DFT results

rev-vdW-DF2 run on reaction Co(acac)* → Co* + acac* on Co(0001), acac: acetylacetonate (remark: this method missed its lab check; the saddle has no imaginary mode on a rigid slab) finished: activation energy from the adsorbed reactant = 0.54 eV
r²SCAN ΔSCF on r²SCAN+rVV10 geometries run on amorphous SiO2 with 4.1 Si-CH3 per nm², surface C atom (bonded to 3 H, and to F of the adsorbate; 2.6 Å below the adsorbate-free surface's top heavy atom) beside reacted F2 (split into F (on Si) and CH3F (with CH3 from the slab, with no bond to the surface)), coverage 0.69 per nm² (remark: its lab check passed, but had no case like this; one small patch, and a learned potential made the glass; other products may be lower) finished: BE(C 1s) relative to E_vac of the surface prior to adsorption (single-line experimental calibration) = 291.53 eV